## Ag2Cu (space group P4/nmm), (100) surface, 9.9 Å film
DFT (PBEsol) results
WF: 4.27 eV

## Mg₃Ag₂Al₇ (space group R3̄m)
TASK results
mean density of states in a window of roughly ±0.4 eV centred on EF: 0.280 states/eV per atom

## LiCa₄B₃N₆ (space group Im3̄m), point defect Sb_Ca, 25% Sb doping
DFT (PBEsol) results
remark: doubtful: a label or description may not fit the structure that was computed
avg. dopant–NN distance (6 neighbors): 2.550 Å

## orthorhombic SiSe₂, point defect Be_Si, 1 out of 12
mBEEF results
remark: doubtful: it includes the strain energy of another functional's geometry
energy of substitution: 2.14 eV

## Fr₂CuF₆ (space group Fm3̄m)
DFT (r2SCAN) results
unit cell dimension a: 9.124 Å

## CrMn₃S₆ (space group R3̄), point defect Pb_Mn (site 2 of 2), 1 out of 9
r²SCAN+rVV10 results
mean density of states in a window of roughly ±0.4 eV centred on EF: 0.366 states/eV per atom
spin polarisation near the Fermi level: 82.11 %
cell spin magnetic moment: 22.37 μ_B
largest local spin magnetic moment μ_spin: 4.234 μ_B

## Ti₃Co₂Cu₃(101̄0) surface (space group P6̄2m), 11.2 Å thick layer
DFT (r2SCAN) results
average nearest-neighbor distance ⟨dNN⟩: 2.421 Å
slab thickness d between the centres of the outermost atoms: 9.735 Å
min. internuclear distance: 2.309 Å

## In₅P₄Sb(100) surface (space group Imm2), 8.5 Å thick layer
sX-LDA results
calculated Eg (direct): 1.443 eV

## Hf₅Te₄ (space group I4/m), point defect P_Te, 1 out of 12
DFT (r2SCAN) results
unit cell dimension a: 10.71 Å
c-axis lattice parameter: 3.756 Å
avg. dopant–NN distance (6 neighbors): 2.684 Å
relative change in volume per atom: -1.135 %

## Y2Sc2CSb2 (space group I4/mmm), Bi substituting for Sb, 1 in 10
DFT (r2SCAN) results
mean density of states in a window of roughly ±0.4 eV centred on EF: 0.703 states/eV per atom

## InAlS₂(110) surface (space group C2/m), 15.2 Å thick layer
hybrid DFT (HSE06) results
ionisation energy: 5.12 eV

## Ta₃Ru₃GeSi₂ (space group P6̄2m)
optB88-vdW results
mean density of states in a window of roughly ±0.4 eV centred on EF: 0.629 states/eV per atom

## AgCuNiSn(010) surface (space group P2₁/m), 4.3 Å thick layer
DFT (PBEsol) results
mean density of states in a window of roughly ±0.2 eV centred on EF: 0.632 states/eV per atom

## cubic BaSi₂, point defect Pd_Si, 1 out of 16
DFT (r2SCAN) results
unit cell dimension a: 6.736 Å
avg. dopant–NN distance (3 neighbors): 2.439 Å
relative change in volume per atom: -0.226 %

## ScZn2 (space group P6/mmm), (11-20) surface, 4.3 Å film
PET-OMAD-S (machine-learned potential) results
E_surf: 1.46 J m⁻²

## Zr₂Ti₂TeSe₄S₃ (space group Pm)
DFT (LDA) results
mean density of states in a window of roughly ±0.4 eV centred on EF: 0.299 states/eV per atom

## HfTaNb2Ni4Si8 (space group I4mm)
hybrid DFT (HSE06) results
calculated band gap: 0.00 eV

## LaPtAuSi₂(100) surface (space group P4/nmm), 12.9 Å thick layer
SCAN+rVV10 results
WF: 4.24 eV

## ZrCoGa₂ (space group Cmcm), point defect Nᵢ (q = 0), 32-site supercell
DFT (r2SCAN) results
maximum host-atom displacement Δr_max: 0.167 Å

## Mg3RhCu2 (space group P-3m1), (10-10) surface, 15.2 Å film
BEEF-vdW results
remark: doubtful: it includes the strain energy of another functional's geometry
E_surf: 1.21 J m⁻²

## ZrIn₂Ga(100) surface (space group I4/mmm), 8.2 Å thick layer
DFT (r2SCAN) results
E_surf: 1.35 J m⁻²

## KNaC2 (space group Pnma), Sr substituting for K, 1 in 8
revPBE0 results
calculated widest DOS gap near the Fermi level EF: 4.363 eV
calculated gap between the highest occupied and lowest unoccupied levels: 1.055 eV
cell spin magnetic moment: 1 μ_B
largest local spin magnetic moment μ_spin: 0.130 μ_B

## ZrPdSi (space group Pnma), point defect Hf_Zr, 1 out of 8
DFT (LDA) results
remark: doubtful: it includes the strain energy of another functional's geometry
energy of substitution: 0.18 eV

## MnGaGe (space group P4/nmm), point defect Al_Ga, 1 out of 8
hybrid DFT (HSE06) results
mean density of states in a window of roughly ±0.4 eV centred on EF: 0.272 states/eV per atom
spin polarisation near the Fermi level: -2.55 %
cell spin magnetic moment: 30.16 μ_B
largest local spin magnetic moment μ_spin: 4.018 μ_B

## LaNiAl (space group P2₁/c), point defect Sn_Al, 1 out of 8
PET-OMat-S (machine-learned potential) results
energy of substitution: -0.32 eV

## SrAg₂Zn (space group R3m)
MS-B86bl results
remark: doubtful: it includes the strain energy of another functional's geometry
formation energy from the elements: -0.20 eV atom⁻¹

## SnSi (space group P63/mmc)
DFT (r2SCAN) results
ρ: 4.500 g/cm3
average nearest-neighbor distance ⟨dNN⟩: 2.473 Å
unit cell dimension a: 4.247 Å
c-axis lattice parameter: 13.87 Å
average bond length from Si to its 4 closest atoms: 2.538 Å

## ZrCuGe (space group I4/mmm)
PET-OMAD-S (machine-learned potential) results
GH: 77.65 GPa
E_VRH: 195.0 GPa
elastic stiffness constant C11: 209.8 GPa
elastic stiffness constant C12: 108.2 GPa
elastic stiffness constant C13: 77.27 GPa
elastic stiffness constant C33: 252.2 GPa

## Nb₂CoAl₃ (space group P6₃/mmc)
DFT (r2SCAN) results
mean density of states in a window of roughly ±0.4 eV centred on EF: 0.662 states/eV per atom

## TlHgCl₃(100) surface (space group Pnma), 9.1 Å thick layer
hybrid DFT (HSE06) results
ionisation energy: 7.33 eV

## NaMgSb (space group P4/nmm), point defect Cd_Na, 6.25% Cd doping
DFT (r2SCAN) results
unit cell dimension a: 4.643 Å
c-axis lattice parameter: 7.601 Å
avg. dopant–NN distance (13 neighbors): 3.588 Å
relative change in volume per atom: -0.420 %

## Mn₂FeNi(100) surface (space group I4̄m2), 7.0 Å thick layer
hybrid DFT (HSE06) results
remark: doubtful
WF: 4.15 eV